Calculated properties

compound	space group	system	method	theoretical E<sub>g</sub> [eV]
SrCaPtAu (110)	#216	10.2 Å thin film	r²SCAN+rVV10	0.00